Task: estimate the r2SCAN+rVV10 result for the ligand transfer O* + Hhfac → O-H* + hfac*, which hands hfac to a top Mg atom (originally bonded to 5 O) on bare MgO(100) (1.41 nm² cell).
Answer: new O–Mg bond length in the product 2.24 angstrom and new H–O bond length in the product 0.98 angstrom